We ran DFT-r2SCAN on C on Si's site next to Mg on Si's site in beta-Si3N4 [P63/m] (in its lowest form at each charge) (remark: not checked against measurements) and found that its lowest principal value of the force dipole tensor at defect charge q = 0 (positive when it dilates the crystal) is -10.7 eV, its median of the three elastic dipole tensor eigenvalues for the defect with charge 0 (positive when the crystal tends to expand) is -1.1 eV and its elastic dipole tensor, max. principal value (q = 0, > 0 for expansion) is 21.0 eV.